ωB97M-V/SMD//B3LYP-D4 with no outer waters predicts that [Pd(C$_{10}$H$_{12}$N$_2$O$_8$)]²⁻(aq) (square planar, singlet, ligand bound by 2 amine N and 2 carboxyl O; ligand, in any protonation state: ethylenediaminetetraacetate) has a WBI of the Pd–N bond to the ligand's amino group of 0.40, a smallest Wiberg bond index for carboxy O atoms bound to Pd of 0.30 and a maximum Pd–O(carboxyl) Wiberg bond index (WBI) of 0.31.